| Compound | Symmetry | Case | Functional | Remark | Result |
|---|---|---|---|---|---|
| amorphous Ga-Zn-O with Ga:Zn = 1:1 | - | Zn atom (neighbours O at 1.86, 1.90, 1.99 and 2.21 Å; nearest metal Zn at 2.68 Å; 2.4 Å from the defect) at interstitial H (charge +1; as a hydroxyl; nearest metals Zn at 2.4 Å, Zn at 2.4 Å, Zn at 2.4 Å, Zn at 2.7 Å and Ga at 2.7 Å) | HSE06 ΔSCF on r²SCAN geometries | not checked against measurements; a learned potential made the glass; without the cell's charged background, about 0.2 eV higher per unit of positive charge | ΔBE(Zn 2p) relative to the Zn mean in the defect-free film 0.24 eV |
| Si(001)-(2×1) surface terminated with hydrogen except at the reaction site | - | band of the Si-Cl stretch of Cl bonded to Si (one mode per cell) at the reacting site before the step Cl* + H* → HCl(g) (with both atoms from the first of two neighbouring top atoms that aren't dimerised (SiH-Cl and GeH-H); each site atom also has an outer H), lateral cell size 2.4 nm² | r²SCAN+rVV10 | - | harmonic frequency 532 1/cm; harmonic wavenumber ν̃ of the deuterated analogue (D instead of H) 525 1/cm |
| ZrHfO4 | Pc, no. 7 | Sc-on-Hf substitution adjacent to a Sc-on-Hf substitution, polar orthorhombic phase, Hf and Zr in alternate (001) planes, charge -1, spin 1/2, about C1 symmetry, nucleus: O with 2 Zr at 2.04 to 2.14 Å and 1 Hf at 2.15 Å, 2.77 Å from the atom with the most spin | PBEsol on HSE06 geometries | this charge is never the stable one | ¹⁷O isotropic hyperfine coupling constant -3.73 MHz; axial component of the ¹⁷O hyperfine tensor, (A∥ − A_iso)/2 -4.82 MHz; ¹⁷O CQ 1.82 MHz; N↑ − N↓ in the atom's Voronoi cell 0.029 electrons |
| one B atom on suspended single-layer hexagonal BN containing a one-ring (six-atom) vacancy with 6 edge atoms each passivated by a single H | - | in its as-landed position | r²SCAN+rVV10 | - | total spin magnetic moment 1 μB |
| 4H-SiC | - | Be-on-Si substitution adjacent to H in an interstitial position, 4H polytype, charge -1, on the Si site with 4 C at 1.89 to 1.90 Å, atom: C with 1 H at 1.08 Å and 3 Si at 1.86 Å, 1.1 Å from the defect | r²SCAN ΔSCF | such values missed their lab check | initial-state contribution to the C 1s core-level shift relative to the same site in the perfect crystal -0.41 eV; screening contribution to the C 1s binding-energy shift with respect to the corresponding site in the pristine crystal 0.18 eV |
| fluorinated α-Al2O3(0001), with 15.3 bridging F per nm² | - | recoil ejection of Al from the surface, kick along the outward normal to the Al atom, which has 6 Al-O bonds to the surface and lies 2.89 Å below the highest atom, 1.37 nm² cell at 0 K | DFT-r2SCAN | - | mean length of its Al-O bonds to the surface before the kick 1.92 Å; q_Bader of the kicked Al (before the kick) 2.51 e; mean Bader charge ⟨q_O⟩ of its bonding partners before the recoil -1.66 e |
| MoBr4* + SiH3* → MoBr3* + SiH3Br* step on the (110) surface of Mo5Si3 with Si termination | - | - | rev-vdW-DF2 | this method puts whole depositions too far uphill | ΔE_rxn (species adsorbed separately) -1.19 eV |
| cubic TiN | Fm-3m, no. 225 | vacancy-assisted Bi migration, substituting for N, as a complex with a vacant N site | PBEsol on r²SCAN geometries | not checked against measurements | solute–vacancy binding energy (positive = attractive) 0.26 eV |
| the gas-phase ligand exchange WHBr4 + BH3 → WH2Br3 + BH2Br | - | - | transition-state theory with Eckart tunneling on PW6B95-D3(BJ)//ωB97X-D3(BJ) (ωB97X-V for some structures) | not checked against measurements; a far lower saddle may exist; overstated, as the saddle lies below the reactants; another path may be far faster; strong spin-orbit coupling is left out | log10(k∞/cm³ molecule⁻¹ s⁻¹) at 100 °C -9.5; log10(k∞/cm³ molecule⁻¹ s⁻¹) at 200 °C -10.1; log10(k∞/cm³ molecule⁻¹ s⁻¹) at 300 °C -10.6; log10(k∞/cm³ molecule⁻¹ s⁻¹) at 400 °C -11.0 |
| Si–H- and NH-bearing β-Si3N4(0001) (6.0 and 6.0 per nm² respectively) | - | one impact of a neutral 25 eV Ar atom, normal-incidence trajectory, lateral offset 0.10 Å from H (0.6 Å above top) and 0.53 Å from N (0.2 Å below top), T = 0 K | r²SCAN molecular dynamics | not checked against measurements; a longer run might end differently; one trajectory, not a mean | number of slab bonds that remain broken 0.00 |
| one Se atom on free-standing graphene with a divacancy rebuilt as three pentagons and three heptagons | - | permeation TS | r²SCAN+rVV10 | bonds of the sheet break open | highest harmonic wavenumber of the guest with the sheet frozen 418 1/cm; 2nd highest harmonic normal-mode frequency of the guest with all host atoms fixed 356 1/cm |
| amorphous SiO2 with 4.1 OH/nm² | - | band of the Si-O stretch of OH bonded to Si (mixed with the bend of OH bonded to Si; motion of the slab's own bonds; the higher in wavenumber of 2 such; one mode per cell) at the reacting site after the step O-H* + Si(nPr)Cl3 → O-Si(nPr)Cl2* + HCl, lateral cell size 1.5 nm² | rev-vdW-DF2 | such values missed their lab check in r2SCAN+rVV10; one small patch, and a learned potential made the glass; the product may have lower forms | harmonic frequency 943 1/cm |
| monoclinic HfO2 | P21/c | Ca on Hf's site next to a vacancy of O, charge -1, spin 1/2, on the O site with 3 Hf at a mean 2.08 Å, about C1 symmetry, nucleus: Hf with 6 O at 2.04 to 2.23 Å, 3.44 Å from the atom with the most spin | PBEsol on HSE06 geometries | hardly checked against measurements for such a metal; the orbital term is left out, and may be large; the isotropic part lacks core polarization | ¹⁷⁷Hf isotropic hyperfine parameter a_iso 113 MHz; axial part (A∥ − A_iso)/2 of the ¹⁷⁷Hf hyperfine tensor 11.2 MHz |
| wurtzite BeO | P6_3mc, no. 186 | F-on-O substitution adjacent to H in an interstitial position, in the q = -2 charge state | DFT-r2SCAN | such values missed their lab check | initial-state O 1s core-level binding-energy shift relative to the perfect crystal (single atom 2.1 Å from the defect center, lower value of the 2 inequivalent sites at that distance) -2.02 eV; O 1s BE shift vs. defect-free bulk in the initial-state approximation (single atom 2.1 Å from the defect centre, higher-valued of 2 environments at this distance) -1.95 eV; O 1s ΔBE (initial state, defective minus perfect crystal, 2-atom average at 2.6 Å from the defect center) -1.76 eV; O 1s ΔBE (initial state, defective minus perfect crystal, 2-atom average at 2.9 Å from the defect center) -1.23 eV; O 1s XPS binding energy shift from the pristine host (initial-state approximation, one atom 3.0 Å away from the defect center) -1.29 eV; O 1s XPS binding energy shift from the pristine host (initial-state approximation, one atom 3.4 Å away from the defect center) -1.54 eV |
| Sc-doped AlN (P63mc, 2.78% of Al sites substituted, 1.3×10²¹ cm⁻³) | - | periodically repeated neutral dopants, lattice constants fixed at the undoped r2SCAN values, no SOC | HSE06 on r²SCAN geometries | this method missed its lab check | calculated doping-induced band gap change between the host-like band edges 0.054 eV |
| β-Ga2O3 | - | N-on-O substitution adjacent to a Zn-on-Ga substitution, charge +2, spin 1, on the Ga site with 4 O at a mean 1.84 Å and the O site with 3 Ga at a mean 1.91 Å, about C1 symmetry, nucleus: N with 1 O at 1.27 Å and 1 Zn at 2.20 Å, part of the defect and with the most spin | PBEsol on HSE06 geometries | the ground state is unsure | isotropic part of the nitrogen-14 hyperfine tensor 15.5 MHz; ¹⁴N anisotropic hyperfine constant b (A∥ = a + 2b) -16.8 MHz; e²Qq/h (¹⁴N) 2.23 MHz; N↑ − N↓ in the atom's Voronoi cell 1.205 electrons |
| amorphous phase of In-Ga-Zn-O with 3:1:1 cation stoichiometry | - | Zn atom (with a share of the trapped electrons; neighbours O at 2.07, 2.14, 2.19 and 2.27 Å; nearest metal Zn at 2.73 Å; 1.46 Å from the defect) at an O vacancy (charge 0; the missing O was bonded to 2 In and 2 Zn; nearest metals Zn at 1.4 Å, Zn at 1.5 Å, In at 2.4 Å, In at 2.6 Å and Zn at 3.6 Å) | HSE06 ΔSCF on r²SCAN geometries | not checked against measurements; a learned potential made the glass | ΔBE(Zn 2p) relative to the Zn mean in the defect-free film 0.33 eV |
| bulk-phase Ni | Fm-3m | etch reaction Ni(s) + PF3(g) → Ni(PF3)(g) | RPBE//r²SCAN+rVV10 | only r2SCAN+rVV10 has a lab check's verdict | overall reaction energy per atom removed 2.36 eV |
| Ni(PF3)4* → Ni(PF3)3* + PF3* over NiSi(111) terminated by Ni and Si, I precoverage 3.9 nm⁻² | - | simulation cell of 1.54 nm² in the surface plane | optB88-vdW//rev-vdW-DF2 | the same calculation in rev-vdW-DF2 missed its lab check on clean surfaces' barriers | forward barrier Ea,fwd, referenced to the adsorbed reactant 1.01 eV; apparent activation energy relative to the gas-phase reactant 0.22 eV |
| amorphous InGaZnO4 with an amorphous SiO2 overlayer | - | Si atom (bonded to 4 O at 1.58 to 1.63 Å; 3.0 Å from the defect's centre; 2.9 Å into the amorphous SiO2 from the interface) at an O vacancy with added F (charge +1; 5.7 Å into the amorphous SiO2 from the interface) in a stack | DFT-HSE06 | one small model of the interface | q_Si (IAO, ground state) 1.84 e |
| atomic I adsorbed on Ru/Si-terminated CsCl-type RuSi(110) precovered with 2.1 tmm per nm² | - | 0.97 nm² cell, tmm: trimethylenemethane | RPBE//rev-vdW-DF2 | the same calculation in rev-vdW-DF2 missed its lab check on clean surfaces | adsorption energy E_ads (negative = bound) -2.04 eV; E_ads − E_ads(clean surface), positive if weaker 0.08 eV |
| SiH(CH3)3 adsorbed on Ru(0001) precovered with 2.5 acac per nm² | - | 1.59 nm² cell, acac: acetylacetonate | rev-vdW-DF2 | - | net atoms-in-molecules (AIM) charge of the adsorbate 0.00 e; work function shift upon adsorption 0.23 eV; ω_max of the adsorbate (harmonic) 3011 1/cm |
| AlN(10-10) (clean surface) | - | surface Al atom (bonded to 3 N, and to Co of the adsorbate; 0.1 Å above the adsorbate-free surface's top heavy atom) beside reacted dicobalt hexacarbonyl tert-butylacetylene (rearranged), adsorbed at a surface density of 0.59 × 10¹⁴ per cm² | r²SCAN ΔSCF on r²SCAN+rVV10 geometries | its lab check passed, but had no case like this; other products may be lower | EB(Al 2p3/2) − EB(substrate Al 2p3/2) 1.01 eV; Al 2p3/2 XPS shift due to initial-state effects, measured from the substrate's own peak 1.28 eV; Al 2p3/2 final-state shift vs. the substrate line -0.27 eV |
| W | Im-3m | Ta on W's site at the 1/2⟨111⟩ 71° mixed dislocation, Burgers vector 1/2⟨111⟩, line along ⟨111⟩, glide plane (110), one defect per 8.2 Å of line | RPBE on PBEsol geometries | the same calculation in r2SCAN missed its lab check | segregation energy to the dislocation, sign chosen so that positive means attraction 0.25 eV |
| single Cu adatom on the Al(111) surface whose outermost layer is one-quarter Zn | - | - | r²SCAN+rVV10 | the added element's arrangement is assumed | shortest distance to an Al atom at the transition state of the lowest-barrier hop 2.32 Å; height h at the TS of the most favorable hop, above the top atom of the clean surface 1.56 Å; abs(μ_spin) on the adatom (Hirshfeld, easiest-hop saddle) 0.00 μB |
| a single Co adatom on Cu(111) with Zr in a quarter of its top layer | - | - | r²SCAN+rVV10 | this method missed its lab check on metal adatoms; the adatom is metastable, as it's lower once it enters or rearranges the surface; functionals disagree on its spin; the added element's arrangement is assumed | adatom adsorption energy, E_ads = E(slab+atom) − E(slab) − E(atom) -3.622 eV |
| cubic diamond (C) | - | substitutional Mn impurity, charge 0, spin 1/2, about D2d symmetry, nucleus: Mn with 12 C at 1.76 to 2.57 Å, part of the defect and with the most spin | DFT-HSE06 | - | N↑ − N↓ in the atom's Voronoi cell 1.081 electrons; integrated s spin density inside the atomic PAW sphere 0.010 electrons; l = 1 component of the spin population in the atom's PAW sphere -0.016 electrons; integrated d spin density inside the atomic PAW sphere 1.085 electrons |
| gaseous SnH3Cl | - | name: chlorotrihydridotin | binary-encounter-Bethe (BEB) theory on G0W0 levels//ωB97X-D3(BJ) | not checked against measurements | total electron ionization cross section at 100 eV 8.12 Å²; total electron ionization cross section at 200 eV 6.01 Å²; total electron ionization cross section at 500 eV 3.33 Å²; total electron ionization cross section at 1000 eV 1.97 Å² |
| amorphous GaF3 | - | ligand transfer F* + Si(CH3)4 → CH3* + SiF(CH3)3, which hands CH3 to a top Ga atom (originally bonded to 5 F), lateral cell area of 1.39 nm² | ωB97M-V//r²SCAN+rVV10 | r2SCAN+rVV10 missed its lab check on barriers; one site of one small amorphous model | energy barrier from the adsorbed state 0.94 eV; relative energy of the transition state, with the separated reactants as zero 0.40 eV; Ea,rev (from the adsorbed products) 1.42 eV |
| O-deficient site (V_O) with added H close to the a-HfO2/a-InGaZnO4 interface | - | d_int = 2.0 Å (in a-InGaZnO4, from interface #2) | TASK | one site in one model; one charge is only metastable; the glass itself may hold the carrier; the passivant doesn't stay bonded at the defect; includes a wider rearrangement of the stack; its depth differs with its charge; the same calculation in HSE06 missed its lab check | +3/+2 trap level above the valence band edge of amorphous InGaZnO4 2.73 eV |
| NH2/H-terminated GaN(10-10), with one NH2 per surface Ga and one H per surface N | - | reaction N-H* + Ga(NMe2)3 → N-Ga(NMe2)2* + HNMe2 (first ligand exchange), 0.99 nm² slab cell | ωB97M-V//r²SCAN+rVV10 | r2SCAN+rVV10 missed its lab check on barriers | energy barrier measured from the adsorbed state 0.95 eV; ΔE‡ measured from the infinitely separated reactants -0.42 eV; activation energy of the reverse reaction starting from the adsorbed products 0.37 eV |
| amorphous In-Ga-O with In:Ga = 3:1 | - | H atom (of a hydroxyl; nearest O at 0.992 and 1.87 Å; its O has Ga at 2.08 Å (which has 6 O), In at 2.14 Å (5 O), Ga at 2.16 Å (5 O)) at interstitial H (charge +1; as a hydroxyl; nearest metals In at 2.6 Å, Ga at 2.6 Å, Ga at 2.7 Å, In at 2.9 Å and In at 2.9 Å) | DFT-r2SCAN | such values missed their lab check, which had only other elements; a learned potential made the glass | ²H NMR quadrupolar coupling parameter C_Q 0.215 MHz; EFG asymmetry parameter η 0.02 |